wurtzite AlN containing 25 at.% ytterbium relative to total cations, stress-free, one quasi-random Al36Yb12N48 cell
functional: PBEsol
remark: not checked against measurements
lattice constant a: 3.273 Å
lattice constant c: 5.083 Å

surface reaction SiClI2_ads → SiClI_ads + I_ads on CoSi(100), Co/Si termination
functional: harmonic transition-state theory on r²SCAN+rVV10//rev-vdW-DF2
remark: the same calculation in rev-vdW-DF2 missed its lab check on barriers; the slab's lower magnetic state isn't used
log10 of the forward rate constant in s⁻¹ (200 °C): 10.2
log10 of the forward rate constant in s⁻¹ (300 °C): 10.6
log10 of the forward rate constant in s⁻¹ (400 °C): 10.9
log10 of the backward rate constant in s⁻¹ (300 °C, per site at unit coverages): 9.0